GeSiCSn(11-20) slab (R3m), 7.5 Å thick layer / GGA-PBE / E_vac − E_VBM 4.4 eV
In2GaPAs2(010) slab (Cm), 8.3 Å thick layer / revTPSS / E_vac − E_VBM 5.1 eV
gallium monosulfide (GaS), 2D sheet, +1.2% in-plane biaxial strain / TPSS / E_vac − E_VBM 6.2 eV
monoclinic gallia(100) slab, 17.9 Å thick layer / GGA-PBE / E_vac − E_VBM 7.0 eV
AlNbO4 (Pnc2), (010) surface, 9.2 Å film / DFT-LDA / E_vac − E_VBM 7.5 eV
ZnSiPAs(11-20) slab (R3m), 3.8 Å thick layer / WC / E_vac − E_VBM 5.6 eV
thortveitite-type YDS(110) slab, 16.3 Å thick layer / GGA-PBE / E_vac − E_VBM 6.3 eV
Ga2AlP3, thin film exposing the (010) face, thickness ≈ 12 Å, indexed as {110} in the underlying cubic cell, As substituted for the outermost P / r²SCAN / E_vac − E_VBM 5.6 eV
InGaSe2 (Cm), 2D sheet, thickness 1 layer / optB86b-vdW / E_vac − E_VBM 6.0 eV
hafnium zirconate (HfZrO4) (P21), (100) face, 5.0 Å thick layer / GGA-PBE / E_vac − E_VBM 7.3 eV
Hf3TiS8 (P2/m), 2D sheet, thickness of 2 layers / HSE / E_vac − E_VBM 6.8 eV
Cs2RbI3(110) slab (I4/mmm), 15.1 Å thick layer / HSE06@PBE / E_vac − E_VBM 6.2 eV
InGaS2, neutral S-site vacancy (V_S) (next to 3 In) in a sheet, simulation box of 36 atoms / r²SCAN+D4 (remark: doubtful) / E_vac − E_VBM 6.1 eV
Mg2Pt3O8(0001) slab (R-3m), 4.8 Å thick layer / GGA-PBE / E_vac − E_VBM 4.3 eV
half-Heusler HfNiSi(110) slab, 8.1 Å thick layer / GGA-PBE / E_vac − E_VBM 4.0 eV
tetraindium triselenide (In4Se3) (Pnnm), (100) face, 12.1 Å thick layer / GGA-PBE / E_vac − E_VBM 4.2 eV